First-principles data

## B$_8$HfHo$_2$Sc (P6/mmm, hexagonal), (10-12) slab
DFT (PBEsol) results
surface formation energy: 2.89 J m-2

## CrF$_6$Na (P4$_2$/mcm, tetragonal), (112) slab
r²SCAN+U+rVV10 results
surface formation energy: 0.28 J m-2

## Ga$_2$GeNb$_2$Si (Pm, monoclinic)
DFT (r2SCAN) results
heat of formation: -0.42 eV/atom

## BrLa$_2$O$_4$Y (P4/mmm, tetragonal)
DFT (r2SCAN) results
magnetization M: 0.00 Bohr magnetons per atom

## GdLa (P6$_3$/mmc, hexagonal)
DFT (r2SCAN) results
max. atomic moment: 7.72 μ_B
saturation magnetisation μ_0M_s: 0.00 T
unsigned degree of spin polarisation at E$_F$: 0.00 %
E(lowest non-FM order) − E(FM): -122 meV per magnetic atom

## As$_2$In$_{12}$Mg$_5$P$_{20}$Sb$_2$Si$_5$Tl$_2$ (C2, monoclinic)
DFT (r2SCAN) results
ρ: 4.26 g/cm3
E$_{coh}$ per atom: 3.37 eV/atom

## Al$_3$CuHfSc (R3m, rhombohedral)
r²SCAN, from the Fermi surface results
average plasma frequency: 4.15 eV

## AgAuSe (C2/m, monoclinic), (110) slab
DFT (r2SCAN) results
surface formation energy: 0.37 J m-2

## Ba7ZnIr8F48 (P1)
DFT (r2SCAN) results
B$_0$: 38 GPa

## Pd3Hg7 (Immm)
DFT (r2SCAN) results
B$_0$: 61 GPa

## Cd$_3$MgSe$_{16}$Y$_8$ (P-4m2, tetragonal)
DFT (r2SCAN) results
electronic dielectric permittivity ε$_{el}$ (r2SCAN meta-GGA): 6.17

## Cs$_3$CuLi$_2$Te$_3$ (Cmme, orthorhombic)
r²SCAN+rVV10 results
B$_0$: 20 GPa

## BFHO$_4$V (P-1, triclinic)
r²SCAN+U+rVV10 results
heat of formation: -2.18 eV/atom

## Ac$_2$O$_7$Pb$_2$ (Fd-3m, cubic)
hybrid DFT (HSE06) results
theoretical band-gap energy: 1.83 eV

## Ge$_4$Ir$_4$O$_5$ (P-1, triclinic)
DFT (r2SCAN) results
ρ: 8.73 g/cm3
formation energy with respect to competing phases: 291 meV per atom
E$_{coh}$ per atom: 5.31 eV/atom
total density of states (TDOS) at E$_F$: 0.34 per eV per atom

## TaPd24Cu2Zn10Al11 (P-3m1)
DFT (r2SCAN) results
shear modulus of elasticity: 37 GPa
elastic modulus (E): 103 GPa

## B$_2$Cu$_2$S$_3$Se (C2, monoclinic)
HSE06 with spin-orbit coupling results
E$_g$,dir − E$_g$ (HSE06+SOC): 0.00 eV
E$_g$(HSE06) − E$_g$(HSE06+SOC): 0.01 eV

## K$_3$Se$_4$Ta (Ama2, orthorhombic)
r²SCAN+rVV10 results
magnetization M: 0.00 Bohr magnetons per atom

## AlLi$_2$Ni (F-43m, cubic), (210) slab, nonmagnetic calculation
DFT (r2SCAN) results
vacuum work function: 3.26 eV

## FeCoNi2Rh3Zn3 (R3m)
DFT (r2SCAN) results
volume per atom: 12.6 A^3/atom

## K2TaNbO6 (P4mm)
hybrid DFT (HSE06) results
heat of formation: -2.66 eV/atom

## BeTe$_2$Zn (R3m, rhombohedral)
r²SCAN+rVV10 results
magnetization M: 0.00 Bohr magnetons per atom

## Ga$_2$Mg$_3$Pt$_6$Sb (I4/mmm, tetragonal)
DFT (r2SCAN) results
heat of formation: -0.74 eV/atom

## F$_4$La$_2$LiO$_8$Ta$_2$Y (P2/c, monoclinic)
DFT (r2SCAN) results
ρ: 6.57 g/cm3
formation energy with respect to competing phases: 27 meV per atom
E$_{coh}$ per atom: 6.78 eV/atom

## Cu$_8$Lu$_7$NiPt$_{16}$ (I4/mmm, tetragonal)
DFT (r2SCAN) results
volume per atom: 15.7 A^3/atom

## LaBiSbI3 (P3)
hybrid DFT (HSE06) results
theoretical band-gap energy: 1.03 eV

## TaO (tantalum(II) oxide) (Pm-3m, cubic), compare: mixture
BEEF-vdW against the same mixture relaxed again results
BEEF-vdW energy relative to the mixture of competing phases: 26 meV per atom

## Li3TlGa2O6 (Pc)
r²SCAN+rVV10 results
volume per atom: 11.4 A^3/atom

## CaMo$_2$O$_4$ (Fd-3m, cubic)
r²SCAN+U results
magnetization M: 0.00 Bohr magnetons per atom

## CCl$_2$NSc$_3$ (R3m, rhombohedral)
r²SCAN+rVV10 results
magnetization M: 0.00 Bohr magnetons per atom

## Cs2LiGaAs2 (P-4m2)
HSE06+D3 results
theoretical min. direct gap: 0.76 eV
theoretical electronic band gap E$_g$ with SOC included: 0.62 eV
ρ: 5.23 g/cm3
formation energy with respect to competing phases: 41 meV per atom

## Bi$_4$Ti$_3$O$_{12}$ (BIT) (Cc, monoclinic)
hybrid DFT (HSE06) results
theoretical min. direct gap: 3.92 eV